Computed values

According to DFT-r2SCAN, TiVB2P [P3m1] has a resistivity at 300 K of a square wire 8 nm wide in r2SCAN of 69.7 μΩ cm.
At the DFT-r2SCAN level, rhombohedral Y2ON [#166] shows a resistivity at 300 K of a square wire 8 nm wide in r2SCAN of 29.5 μΩ cm.
At the DFT-r2SCAN level, tetragonal LiPtH [#123] shows a resistivity at 300 K of a square wire 8 nm wide in r2SCAN of 5.3 μΩ cm.
At the DFT-r2SCAN level, LiZn2Al [P-6m2] shows a resistivity at 300 K of a square wire 8 nm wide in r2SCAN of 17.3 μΩ cm.
According to DFT-r2SCAN, C15 CaRh2 has a resistivity at 300 K of a square wire 8 nm wide in r2SCAN of 91.4 μΩ cm.
According to DFT-r2SCAN, hexagonal TiAlB4 [#191] has a resistivity at 300 K of a square wire 8 nm wide in r2SCAN of 22.9 μΩ cm.
According to DFT-r2SCAN, hexagonal Sc2B2S [#187] has a resistivity at 300 K of a square wire 8 nm wide in r2SCAN of 24.5 μΩ cm.
At the DFT-r2SCAN level, rhombohedral Sc4N3S [#166] shows a resistivity at 300 K of a square wire 8 nm wide in r2SCAN of 30.8 μΩ cm and a product of density and phonon-limited resistivity at 300 K of 79.3 μΩ cm g/cm³.
According to DFT-r2SCAN, hexagonal WBeB [#187] has a resistivity at 300 K of a square wire 8 nm wide in r2SCAN of 15.1 μΩ cm.
At the DFT-r2SCAN level, ZrZnAl2 [P4/mmm] shows a resistivity at 300 K of a square wire 8 nm wide in r2SCAN of 24.3 μΩ cm.
At the DFT-r2SCAN level, trigonal LiRu2Ir [#156] shows a resistivity at 300 K of a square wire 8 nm wide in r2SCAN of 14.1 μΩ cm.
At the DFT-r2SCAN level, monoclinic KPd2As2 [#12] shows a resistivity at 300 K of a square wire 8 nm wide in r2SCAN of 36.5 μΩ cm.